Calculated properties

With r²SCAN, we obtain for a Si antisite on the C site adjacent to a C vacancy in 4H-SiC (4H polytype, charge 0, on the C site with 4 Si at 1.89 Å and the C site with 4 Si at 1.88 to 1.90 Å, atom: Si with 3 C at 1.87 to 1.97 Å, 1.9 Å from the defect) (remark: leaves out electrons in basins with no nucleus) a QTAIM atomic charge of Si in the ground state of 2.00 e and a Δq_Bader(Si) relative to the pristine bulk of -0.73 e.
With rev-vdW-DF2, we obtain for Al(CH3)2Cl* → Al(CH3)Cl* + CH3* on the Al/Ni-terminated NiAl(110) surface with 12.8 preadsorbed Al atoms/nm² (lateral cell area: 0.94 nm²) (remark: this method missed its lab check on clean surfaces' barriers) a forward activation barrier from the adsorbed reactant of 0.14 eV, an energy of the activated complex relative to the reactant in the gas phase of -1.06 eV and an ETS(covered) − ETS(clean), both relative to the gas phase of -0.17 eV.
Calculations on Hg on Hf's site in monoclinic HfO2 [P21/c] (net spin 0 μB at charge +2 and 1 μB at charge +1) with r²SCAN (remark: such energies were too low in their lab check) yield a vertical PL energy, conduction band electron captured by the defect at q = +2 of 3.22 eV.
With transition-state theory on ωB97M-V//PBE0-D3(BJ), we obtain for the gas-phase reaction GeH3(OiPr) → GeH2 + iPrOH (remark: not checked against measurements) a log10 of the high-pressure-limit rate constant in s⁻¹ at 200 °C of -12.6, a log10 of the high-pressure-limit rate constant in s⁻¹ at 300 °C of -8.0 and a log10 of the high-pressure-limit rate constant in s⁻¹ at 400 °C of -4.8.
Calculations on Al3Sc [Pm-3m] (L12 structure, in shear on (111) along [1-10], other stresses relaxed) with r²SCAN (remark: not checked against measurements) yield a shear strain (engineering) at peak stress of 19.9 %.
Calculations on the reaction O-H* + InCl3 → O-InCl2* + HCl (first ligand exchange) on hydroxylated (010) surface of β-Ga2O3 with terminal and bridging OH densities of 5.8 and 5.8 nm⁻², respectively (lateral cell area of 1.37 nm²) with ωB97M-V//r2SCAN+rVV10 (remark: not checked against measurements) yield a precursor-state adsorption energy before reaction (negative = bound) of -2.25 eV, an energy of the separated products relative to the separated reactants of 0.08 eV and a reaction energy at the most stable site found, from separated reactants to separated products of -1.59 eV.
With ωB97M-V//ωB97X-D3(BJ), we obtain for electron-impact dissociative attachment of SnH2F gas forming SnHF and H⁻ (remark: not checked against measurements) a thermodynamic threshold energy at 0 K of 0.77 eV.
Calculations on Mn substituting for Al at a prismatic stacking fault (PSF) on (11-20) in AlN [P63mc] (R = 1/2[1-101], q = -1) with r²SCAN yield a magnetic moment of Mn at the site nearest the fault plane of 4.29 Bohr magnetons and a magnetic moment of Mn far from the fault of 4.26 Bohr magnetons.
With PBE0-D3(BJ)/SMD//B3LYP-D4 with no outer waters and a literature proton hydration energy, we obtain for [Co(H2PO4)(H2O)5]2+ = [Co(HPO4)(H2O)5]+ + H+ (aqueous) (ligand, in any protonation state: phosphate) (remark: the same calculation in ωB97M-V/SMD missed its lab check; the method's mean absolute error on like measurements is 4.1 log units) an ionisation constant pKa at 25 °C of -1.3.
With rev-vdW-DF2//r2SCAN+rVV10, we obtain for the etch step (*O)SiF3 + HF(g) + H2O(g) → *OH + H2O(g) + SiF4(g) (HF breaking the last Si-O back bond, with H2O as the proton's relay; once the site has reacted with 2 HF) on amorphous SiO2 with 4.1 OH per nm² (at a site where one Si atom starts bonded to F at 1.56, F at 1.57, F at 1.57, O at 1.60 Å, 1.45 nm² cell) (remark: not checked against measurements; one patch of a glass that a learned potential made; one site of one small amorphous model; the surface is metastable, as it has a lower form) a joint adsorption energy of both molecules prior to reaction, with negative values for bound states of -1.08 eV, a ΔE (separated reactants → separated products) of -0.26 eV, a ΔE_rxn (separated reactants → adsorbed products, before desorption) of -0.78 eV and a total desorption energy of both volatile products of 0.52 eV.
With scalar-relativistic r2SCAN, we obtain for the nickel–tin neutral-atom pair in isolation (lowest state identified, spin-unrestricted SCF) a ⟨S²⟩(R = 1.3 Å) of 2.07, a ⟨S²⟩(R = 1.4 Å) of 2.01, a ⟨S²⟩(R = 1.5 Å) of 0.00, a ⟨S²⟩(R = 1.6 Å) of 0.00, a ⟨S²⟩(R = 1.8 Å) of 0.00 and a ⟨S²⟩(R = 2 Å) of 0.13.
Calculations on Ga-site Ca adjacent to a N vacancy in wurtzite GaN (spin-polarized, total moment 0 μB at charge state +2 and 1 μB at charge state +1) with HSE06 (remark: such energies were too low in their lab check) yield a vertical PL energy, conduction band electron captured by the defect at q = +2 of 1.40 eV, a vertical photoionization energy for electron emission from charge state +1 of 3.14 eV, a classical (Franck-Condon) emission energy for radiative hole capture at charge +1 of 0.08 eV and a vertical photoionization energy for hole emission from charge state +2 of 1.81 eV.
Calculations on a Ga atom (with a share of the trapped electrons; neighbours O at 1.85, 1.85 and 1.97 Å; nearest metal In at 2.77 Å; 5.24 Å from the defect) at interstitial H (charge -1; as a hydroxyl; nearest metals Ga at 2.4 Å, Zn at 2.6 Å, Ga at 2.6 Å, Ga at 2.6 Å and In at 2.9 Å) in amorphous In-Ga-Zn-O (In:Ga:Zn = 2:1:1) with LAK ΔSCF on r2SCAN geometries (remark: not checked against measurements; a learned potential made the glass; the structure isn't a minimum in HSE06; metals trap two of the electrons, and in HSE06 such forms are almost never as stable as charge +1; includes a lasting rearrangement of the glass; without the cell's charged background, about 0.2 eV higher per unit of positive charge) yield a Ga 2p core-level binding energy shift relative to the Ga average in the defect-free film of -0.18 eV.
Calculations on interstitial As in zinc-blende BP [F-43m] (charge -1, no free-carrier scattering) with HSE06 (partly with r2SCAN force constants) + T-matrix and Boltzmann transport (remark: the same calculation in r2SCAN missed its lab check on dopants that give free carriers; from a small supercell, whose images affect the defect strongly) yield a κL at 300 K with 1 × 10¹⁷ defects/cm³ of 528 W m-1 K-1, a phonon heat conductivity for 1 × 10¹⁸ defects per cubic centimetre at 300 K of 479 W m-1 K-1, a lattice thermal conductivity κl (300 K, 1e19 defects/cm³) of 323 W m-1 K-1 and a lattice contribution to the thermal conductivity at 300 K with 1 × 10²⁰ defects per cm³ of 140 W m-1 K-1.
With ωB97M-V//ωB97X-D3(BJ), we obtain for the gas-phase ligand exchange WH2Cp2 + Al(CH3)3 → WH2(CH3)Cp + Al(CH3)2Cp (remark: not checked against measurements) an enthalpy change from reactants to products at 298 K of 221.6 kJ mol⁻¹, a Gibbs free energy change for the reaction at 100 °C and 1 bar of 205.5 kJ mol⁻¹, a Gibbs free energy change for the reaction at 200 °C and 1 bar of 200.7 kJ mol⁻¹, a Gibbs free energy change for the reaction at 300 °C and 1 bar of 195.9 kJ mol⁻¹ and a Gibbs free energy change for the reaction at 400 °C and 1 bar of 190.9 kJ mol⁻¹.
With TASK, we obtain for an O vacancy with added 2 F near the interface of HfO2/SiO2 on Si0.75Ge0.25(001) strained to Si (0.1 Å into the amorphous SiO2 from interface 1, the upper (001) face of Si0.75Ge0.25 against SiO2) (remark: one site in one model; shallow levels aren't counted) a stable charge state across the Si0.75Ge0.25 band gap of 0.00 e.
With HSE06 on r2SCAN geometries, we obtain for an In atom (bonded to 5 O; to 6 O without the defect; 2.19 Å from the defect) at an O vacancy (charge +2; the missing O was bonded to 2 In and 1 Zn; nearest metals Zn at 2.1 Å, In at 2.2 Å, In at 2.3 Å, In at 3.3 Å and Zn at 3.5 Å) in amorphous In-Ga-Zn-O (In:Ga:Zn = 2:1:3) (remark: such values missed their lab check, which had only other elements; a learned potential made the glass; the sign means little, as η is near 1) a C_Q (e²qQ/h) of ¹¹⁵In of -209 MHz.
With PBE0-D3(BJ)//ωB97X-D3(BJ), we obtain for gaseous HfF2(OH)2 (name: difluorodihydroxohafnium) (remark: not checked against measurements) a first vertical ionization energy of 11.78 eV and an ionization energy (adiabatic) of 11.19 eV.
With r2SCAN + SOC, we obtain for Ni2Ga3 [P-3m1] (DFT-r2SCAN optimised crystal structure) an a-axis ρ₀λ figure of merit in the constant-mean-free-path approximation of 11.6 ×10⁻¹⁶ Ω m², a ρ₀λ product along c (constant mean free path approximation) of 18.6 ×10⁻¹⁶ Ω m² and a ρλ (constant λ, from direction-averaged σ) of 13.3 ×10⁻¹⁶ Ω m².
With TASK on r2SCAN geometries, we obtain for the I1-type BSF on (0001) in ZnO [P63mc] (stretched by 3% perpendicular to the plane, with the work term for that constant stress included, periodic images 51 Å apart) (remark: not checked against measurements) a theoretical decrease in band gap of 0.020 eV, a VBM shift relative to the perfect crystal of 0.010 eV and a conduction band offset relative to the perfect crystal (positive upward) of -0.010 eV.
With r2SCAN on HSE06 geometries, we obtain for a Ge vacancy in rutile GeO2 (charge -2, spin 1, about Ci symmetry, nucleus: Ge with 6 O at 1.74 to 1.96 Å, 1.9 Å from the atom with the most spin, mean of 2 alike) a nuclear quadrupole coupling constant CQ of ⁷³Ge of 32.5 MHz and a net spin within the atom's Voronoi cell of -0.008 electrons.
With r2SCAN+rVV10, we obtain for the reaction Ge2H6(g) → GeH3* + GeH3* (dissociative adsorption; GeH3 goes to the Ge atom and GeH3 to the Si atom) at neighbouring atoms of two dimers in one row (bare Si and bare Ge) on H-terminated Si(001)-(2×1) except at the reaction site (lateral cell area of 2.36 nm²) (remark: not checked against measurements) a precursor-state adsorption energy before reaction (negative = bound) of -0.55 eV and a reaction energy with the separated reactants as the zero of energy, to the product of -2.57 eV.
Calculations on 4H-SiC (P63mc) with Ga on 2.08% of the C sites (1.0×10²¹ cm⁻³) (periodic array of neutral dopants, site beside 4 Si (hexagonal), at the undoped r2SCAN lattice, site symmetry 3m, no spin-orbit coupling) with HSE06 on r2SCAN geometries (remark: not checked against measurements; another form is close in energy, and other methods may prefer it; the valence band edge is ill-defined) yield a ΔE on doping, lowest split VBM level (majority spin) of -0.224 eV, a majority-spin VB edge spectral weight in the lowest split component of 67 %, a doping-induced shift of the second-lowest level of the split valence band edge (majority spin) of 0.803 eV and a spectral weight of the 2nd-lowest sublevel of the split VB edge for majority spin of 27 %.
Calculations on an O atom (neighbours Zn at 1.97 Å (which has 4 O), In at 2.16 Å (5 O), In at 2.21 Å (4 O), In at 2.29 Å (6 O); 2.87 Å from the defect) at an O vacancy (charge +1; the missing O was bonded to 3 In and 2 Zn; nearest metals In at 2.4 Å, Zn at 2.4 Å, In at 2.5 Å, Zn at 2.5 Å and In at 2.6 Å) in amorphous In-Ga-Zn oxide (In:Ga:Zn = 4:1:1) with r²SCAN (remark: not checked against measurements; a learned potential made the glass; it may ionize in a larger cell; this form is never the stable one in HSE06) yield a ¹⁷O isotropic hyperfine coupling constant of -70.1 MHz, an oxygen-17 principal hyperfine parameter A of smallest magnitude of -59.4 MHz, a ¹⁷O hyperfine principal value (intermediate in magnitude) of -59.7 MHz and a largest-magnitude principal value of the ¹⁷O hyperfine tensor of -91.3 MHz.
With r2SCAN+rVV10, we obtain for a cluster of 6 Au atoms on the bare MgO(100) surface (minimum-energy surface-parallel geometry) (remark: the flat form isn't level) a shortest Au-Au distance in the cluster of 2.63 Å, a shortest bond length to surface O of 2.36 Å, an overall charge state of the cluster from Bader charge analysis of -0.62 e, a total Hirshfeld spin moment of the cluster of 0.0 Bohr magnetons and a cluster/support interaction energy with the isolated cluster kept at its adsorbed geometry (positive for attraction) of 3.03 eV.
With RPBE//rev-vdW-DF2, we obtain for Mo(CO)5 on Mo(111) (remark: the same calculation in rev-vdW-DF2 missed its lab check; some starts fell apart, so it may be short-lived) an E_form using solid Mo and CH4, H2O and H2 gases as references of 7.98 eV.
Calculations on YMgZn [P-62m] (r2SCAN structure) with r2SCAN + SOC + Boltzmann transport with a constant mean free path (remark: the same calculation in r2SCAN missed its lab check; so anisotropic that a polycrystal's value can lie far from the mean) yield a nH(295 K) from the magnitude of the mean Hall coefficient of 1.47 ×10²² cm⁻³ and a Hall mobility per nm of mean free path at 295 K of 2.56 cm²/(V s).
Calculations on the dissociation step O2(a) → 2 O(a) over Ir(111) with an acac surface density of 3.1 nm⁻² (1.61 nm² cell, acac: acetylacetonate) with harmonic transition-state theory on rev-vdW-DF2 (remark: this method missed its lab check on clean surfaces' barriers; the layer rearranges into a lower form than its reference; the layer has a lower arrangement that the search missed; the barrier may be far too high, as the path may not begin at the reactant's lowest pose; counts from the reactant's rearranged layer; the top may be too high, as its layer is in a higher form than the reactant's; the search may have missed a lower arrangement of the layer) yield a log10(k_rev/s⁻¹) at 300 °C, per site at unit coverages of -9.4.
Calculations on a substitutional Cl dopant in diamond cubic Si [Fd-3m] (charge +2, spin 1/2, about C2v symmetry, nucleus: Si with 4 Si at 2.35 to 2.36 Å, 5.68 Å from the atom with the most spin, mean of 4 alike) with DD-PBE0 on HSE06 geometries yield a net spin within the atom's Voronoi cell of 0.009 electrons.
With HSE06, we obtain for an In vacancy in InGaZnO4 [P2/m] (ordered-cation model, ground-state structure for each q) (remark: the supercell may bias an open shell's anisotropy; a charge isn't stable at this strain; not checked against measurements) a change in defect formation energy at -2% biaxial strain in the (001) plane for charge state -2, with the Fermi level at the VBM of -20 meV.
With r²SCAN, we obtain for V substituting for Zr at the I2 intrinsic stacking fault on (0001) in Zr [P63/mmc] a magnetic moment of V at the site nearest the fault plane of 2.37 Bohr magnetons and a magnetic moment of V far from the fault of 2.44 Bohr magnetons.
With r2SCAN+rVV10 on r2SCAN geometries, we obtain for an extra La atom in amorphous LaAlO3 (charge +3, Fermi level at mid-gap, mean over cells' lowest sites) (remark: not checked against measurements; a learned potential made the glass) a solution energy with respect to elemental bulk La of -4.40 eV and a solution energy referenced to the isolated La atom of -8.62 eV.